Computed values

[DD-r²SCAN] HfSiO4 (I4_1/amd), V_Hf center, net spin 1 μB at charge -1 and 0 μB at charge -2 (remark: one charge is never the lowest (negative U); the carrier changes its orbital on the way; such barriers missed their lab check, and real ones can be far lower): Marcus barrier for hole capture in charge state -2 = 0.12 eV
[ωB97M-V/SMD//B3LYP-D4 with no outer waters] the aqueous conversion of [Ti(C2H5NO2)(OH)3(H2O)2]⁺ (distorted octahedral, singlet, ligand bound by 1 carboxyl O, protonated at amine N) to [Ti(C2H4NO2)(OH)2(H2O)2]⁺ (octahedral, singlet, ligand bound by 1 amine N and 1 carboxyl O), balanced by liquid water; ligand, in any protonation state: glycinate (remark: not checked against measurements): standard Gibbs energy difference (products − reactants) at 25 °C = 3.7 kJ/mol
[RPBE on rescaled rev-vdW-DF2 geometries] Cu in place of one Ta atom 2.2 Å below the Ta(110) surface (remark: the same calculation in rev-vdW-DF2 missed its lab check on pure metals): reaction energy ΔE for host + Cu(s) → Cu-substituted host + Ta(s) = 0.92 eV, seg. energy (ref. like site at depth 4.6 Å, negative favors this site) = 0.30 eV
[HSE06 ΔSCF on r²SCAN+rVV10 geometries] gaseous 4-methylamino-3-penten-2-one (Hacnac), C atom (bonded to H and 2 C), isolated molecule: EB(C 1s) (E_vac = 0, calibrated to one experimental line) = 289.33 eV, C 1s BE shift from C with 4 bonded H neighbors in CH4 vapor = -1.51 eV
[DFT (r2SCAN)] amorphous 1:3:2 indium-gallium-zinc oxide, In atom (with a share of the trapped electrons; neighbours O at 2.19, 2.23, 2.35, 2.45 and 2.55 Å; nearest metal Zn at 2.72 Å; 2.04 Å from the defect) at an O vacancy (charge 0; the missing O was bonded to 1 In, 1 Ga and 1 Zn; nearest metals Zn at 1.7 Å, In at 2.0 Å, Ga at 2.6 Å, Zn at 3.2 Å and Ga at 3.6 Å) (remark: a learned potential made the glass): increase in s-electron count within the atomic sphere relative to the same atom without the defect = 0.12
[ωB97X-D3(BJ)] gaseous In(acac)3⁻, doublet, anion of: tris(acetylacetonato)indium: zero-point vibrational energy = 9.136 eV
[transition-state theory on r²SCAN+rVV10] bare (110) face of molybdenum, C6H6 adsorbed, 1.12 nm² cell, gas at 10 Pa: log10 θ_mol,eq (fractional, non-reactive) at 250 °C = 0.0
[LAK] IrTiGe (Pnma), r2SCAN structure, axes b < a < c: ballistic conductance per unit area across the (111) plane = 0.419 ×10¹⁵ S/m²